{"formula": "BN(0001) (P6_3/mmc) covered by PbSe(100) (Fm-3m), coincidence cell 2", "xc": "r2SCAN+rVV10", "interface separation energy [J/m^2]": 0.354, "shortest nearest-neighbour distance across the interface [Å]": 3.50, "interface dipole [eV]": 0.310}
{"formula": "PdAs2(100) (Pa-3) covered by V2AlC(0001) (P6_3/mmc), coincidence cell 2", "xc": "r2SCAN+rVV10", "interface separation energy [J/m^2]": 3.63, "shortest nearest-neighbour distance across the interface [Å]": 2.34, "junction contact potential [eV]": -0.234}
{"formula": "SrGeTeO6(0001) (P312) covered by MoTe2(0001) (P6_3/mmc)", "xc": "r2SCAN+rVV10", "interface separation energy [J/m^2]": 0.321, "shortest nearest-neighbour distance across the interface [Å]": 3.32, "interface dipole [eV]": 0.489}
{"formula": "P-31m InSiTe3(0001) on P42/nmc ZrO2(101)", "xc": "r2SCAN+rVV10", "interface separation energy [J/m^2]": 0.317, "shortest nearest-neighbour distance across the interface [Å]": 3.26, "interface dipole [eV]": -0.0576}